Computed values

r2SCAN+rVV10 gives the band of the symmetric N-C stretch of CH3 bonded to N (mixed with the rock of CH3 bonded to N; 3 modes per cell) at the reacting site after the step B-O-H* + Hf(NMe2)4 → B-O-Hf(NMe2)3* + HNMe2 (earlier: BCl3 binds at O-H and loses Cl as HCl, then H2O replaces the grafted group's Cl with OH, releasing HCl (twice)) on α-cristobalite SiO2(101) with 4.9 single silanols per nm² (1.6 nm² cell) (remark: such values missed their lab check in r2SCAN+rVV10; the product may have lower forms) a ν̃_harm of the band's lowest-wavenumber component of 964 cm⁻¹ and an upper end of the band's harmonic frequency range of 991 cm⁻¹.

ωB97X-D3(BJ) predicts that the pre-abstraction complex for NbF5 + GeH3 → NbF4 + GeH3F (gas phase) (spin multiplicity 2) has a S − S(separated reactants) at 298 K and 1 bar of -131.6 J/(mol K), a d(Nb–Ge) of the additional bond between the reactants of 3.05 angstrom, a Mayer bond index of the additional Nb–Ge bond joining the two reactants of 0.43, a net Hirshfeld charge on the first reactant moiety of -0.18 e and a net spin population on the first reactant fragment of 0.29.

r2SCAN on HSE06 geometries predicts that Au at an interstitial site (Au_i) in wurtzite gallium mononitride (charge 0, spin 1/2, about C1 symmetry, nucleus: Ga with 2 N at 1.90 to 1.91 Å, 1 Au at 2.29 Å and 3 Ga at 2.50 to 2.72 Å, part of the defect and with the most spin) (remark: the isotropic part lacks core polarization; in a test radical the isotropic part was over 25% off the all-electron value) has an isotropic hf interaction constant a of ⁶⁹Ga of 2879 MHz and a dipolar hyperfine coupling T(⁶⁹Ga) (A∥ = A_iso + 2T) of 90.6 MHz.

rev-vdW-DF2//r2SCAN+rVV10 gives the etch step *OH + *OH → *O + H2O(g) (H2O forming from OH and a neighbouring OH; once the site has reacted with 2 HF) on adsorbate-free m-WO3(001) (surface unit cell of 1.08 nm²) (remark: not checked against measurements; the initial surface may have a lower form) a reaction barrier of 0.82 eV and a reverse barrier from the adsorbed products of 1.13 eV.

PBEsol ΔSCF on r2SCAN+rVV10 geometries predicts that an N atom (in C9H24N3Zr; bonded to 2 C and Zr, and to Zr of the surface) of the adsorbed product of the step O-H* + Zr(NEtMe)4 → O-Zr(NEtMe)3* + HNEtMe on hydroxylated monoclinic ZrO2(001) surface (7.5 bridging OH/nm²) (0.93 nm⁻² coverage) (remark: not checked against measurements; the product may have lower forms) has a N 1s core-level shift with respect to N bound to 2 C and Zr in gaseous Zr(NEtMe)4 of -0.11 eV.

r²SCAN predicts that a regular Si–O bond near the SiO2/Si0.75Ge0.25(001) interface, with the Si0.75Ge0.25 strained to Si (0.8 Å into the amorphous SiO2 from interface 1, total charge 0, reaction: among the atoms of Si-O + HCl, a step that breaks Cl-H and forms Si-Cl and O-H) (remark: one path at one site in one model; a more direct path may be much lower; not checked against measurements) has a ΔE_TS vs. neutral site + HCl(g) of 1.89 eV.

r²SCAN predicts that an additional S atom in a-Ru50Ta50 (average of cells, highest saddle of the minimax percolating path) (remark: a learned potential made the glass) has a first-neighbour distance of S of 2.23 angstrom and a number of host atoms coordinating S of 6.7.

PW6B95-D3(BJ)//ωB97X-D3(BJ) predicts that the gas-phase protolysis Pt(CH3)2(cod) + CH3CH2OH → Pt(CH3CH2O)(CH3)(cod) + CH4 (cod: 1,5-cyclooctadiene) (remark: the same calculation in ωB97M-V missed its lab check on activation energies) has a singlet TS enthalpy relative to isolated reactants (T = 298 K) of 120.8 kJ/mol.

r2SCAN+rVV10//rev-vdW-DF2 predicts that SiHCl3(ads) → SiCl3(ads) + H(ads) on Mo3Si(110) (Si termination, Si precoverage 8.9 nm⁻²) (1.35 nm² surface supercell) (remark: the same calculation in rev-vdW-DF2 missed its lab check on clean surfaces' barriers; it binds differently on the clean surface; the clean surface's value is doubtful) has a transition-state energy relative to that on the clean surface, both referenced to the gas phase of 0.49 eV.

RPBE predicts that the O–vacancy complex (O_i–Vac_Ta) in Al3Ta (tantalum trialuminide) in I4/mmm, No. 139 (D0₂₂ phase) (remark: not checked against measurements) has a formation energy relative to the most stable O site in the extreme Al-rich limit, where a native defect has zero formation energy of 0.00 eV, a formation energy relative to the most stable O site in the extreme Ta-rich limit, where a native defect has zero formation energy of 0.13 eV and a formation energy above that of the most favorable O site, for chemical potentials at the middle of their allowed range of 0.00 eV.

G0W0@ωB97X-D3(BJ)//ωB97X-D3(BJ) predicts that gaseous MoO2Cl(NEt2) (name: chloro(diethylamido)dioxomolybdenum) (remark: not checked against measurements) has a BE of occupied level 25 (levels counted from the highest, degeneracies grouped) of 28.5 eV.

PBE0-D3(BJ)//ωB97X-D3(BJ) gives the reactant complex of the gas-phase ligand exchange HfH3F + BH3 → HfH4 + BH2F (singlet) (remark: not checked against measurements) a 298 K enthalpy referenced to the isolated reactants of -248.3 kJ/mol.

PBEsol on r2SCAN+rVV10 geometries gives an anatase TiO2 supercell of 16 formula units with 3 P and 1 Li substituting for Ti (energetically preferred among sampled configurations, mechanically free, P1 structure, axes a ≤ b of the anatase parent cell) (remark: this method missed its lab check) an optical relative permittivity parallel to a of 5.33, a b-axis optical permittivity of 5.18 and a c-axis electronic dielectric constant of 4.93.

r2SCAN+rVV10 gives Pb adatom on free-standing graphene with a F-passivated six-atom pore (one ring missing), one F on each of the 6 rim atoms (transition state for permeation through the layer) an atom-to-midplane distance of the sheet of 0.86 angstrom, a Bader charge of Pb of 1.62 e, a Hirshfeld spin population of Pb, N↑ − N↓ of 0.00 μB, a spin moment of the whole cell (N↑ − N↓) of 0.0 μB, a minimum Pb–F separation of 2.07 angstrom and a minimum Pb–C separation of 2.21 angstrom.

HSE06 predicts that t-phase (P42/nmc) HfO2 with Ca dopants on 3.12% of cation sites and both compensating (1.56%) and uncompensated (1.56%) vacancies on the O sublattice (zero stress, one Hf31CaO62 special quasirandom structure (SQS)) (remark: not checked against measurements; the tetragonal cell is distorted, and is tetragonal only on average) has a shortest lattice parameter of the pseudocubic cell of 5.074 angstrom, a length of the middle pseudocubic axis of 5.084 angstrom and a max(a_pc, b_pc, c_pc) of 5.183 angstrom.

r2SCAN on HSE06 geometries predicts that the vacancy–F complex (Vac_Ge–F_i) in alpha-germanium (at the measured lattice, charge 0, spin 1/2, about Cs symmetry, nucleus: Ge with 4 Ge at 2.43 to 2.45 Å, 2.43 Å from the atom with the most spin) (remark: sensitive to the k-mesh; the isotropic part lacks core polarization) has a ⁷³Ge isotropic HF parameter a of -11.3 MHz and a uniaxial part (A∥ − A_iso)/2 of the Ge-73 hyperfine tensor of -2.44 MHz.